Computed values

compound, symmetry, system, functional, remark, result
Sc4CuTe, P2_1/m, "I_Te, 1 in every 4 substituted", DFT-r2SCAN, -, density of states within about 0.4 eV of the Fermi level 0.945 states/eV per atom
SbSe2, C2/m, "nanosheet, 2-layer slab", DFT (LDA), -, hole mass (harmonic mean over directions) 0.313 m_e
MgZn3Se3Te, P3m1, "Te_Se^{0} (next to 1 Mg and 3 Zn), periodic cell with 32 atoms", DFT-r2SCAN, -, computed widest gap near the Fermi level 1.238 eV; computed gap between filled and empty levels 1.238 eV
stannite-type CZGeS, -, "Pb_Zn, 1 in every 4 substituted", PBEsol+D3(BJ), -, computed gap between filled and empty levels 0.000 eV
YFeF6, C2/m, "(100) surface plane, 5.2 Å thin film", DFT-HSE06, -, magnetic moment 0.6 μB per atom
Mg4La2PtCu, Amm2, "(010) surface plane, 10.8 Å thin film", DFT-HSE06, doubtful: it includes the strain energy of another functional's geometry, surface energy 1.0 J/m²
Ta6RhPt5, Immm, "neutral Pt-on-Ta antisite (next to 6 Pt, 2 Rh and 4 Ta), 36-atom cell", SOGGA, -, density of states within about 0.4 eV of the Fermi level 0.611 states/eV per atom
La6Te3SeS2, C2/m, "(010) surface plane, 6.4 Å thin film", vdW-DF, -, work function 2.5 eV
K3BiAs6Se12, P-3, "K_i^{0}, pure-element reservoirs, 44-atom supercell", DFT-r2SCAN, doubtful, formation energy -0.2 eV
VNbO4, Pbcn, "(010) surface, 17.2 Å film", WC, -, density of states within about 0.2 eV of the Fermi level 0.467 states/eV per atom; spin polarisation near the Fermi level 99.76 %; largest spin moment on one atom 1.694 μB
Sn2Ge3SeTe4, Imm2, "(100) surface plane, 4.2 Å thin film", TM, doubtful: it includes the strain energy of another functional's geometry, surface energy 0.3 J/m²
MgNiO3, R-3, -, PET-OMAD-S (machine-learned potential), without LO-TO splitting, highest zone-center phonon 668 cm⁻¹
NbRh5, Cmmm, -, DFT-HSE06, doubtful: it includes the strain energy of another functional's geometry, formation energy -0.5 eV per atom
Ba2Ir2BGe2, C2/m, "(010) surface plane, 10.7 Å thin film", HSE12s, -, computed band gap 0.0 eV
KHSe3, P-1, "(100) surface, 18.9 Å film", HISS, -, computed band gap 2.1 eV
W3MoGe2Si6, C2/m, "Al substituting for Ge, 16.7% Al", revTPSS, -, density of states within about 0.4 eV of the Fermi level 0.184 states/eV per atom